DFT results

DFT (r2SCAN) gives a hexagonal La3RhNi2Sn3(10-10) slab (P-62m) (slab thickness = 6.4 Å) a surface energy σ of 1.16 J/m².